compound, symmetry, case, theory, remark, specific surface energy [J/m²]
CaIrSn3, I4mm, "(100) surface, 7.1 Å film", r2SCAN meta-GGA, "doubtful: the cells may differ in a second way, such as a distortion that only some of them made, so their differences needn't come from the stated change", 0.73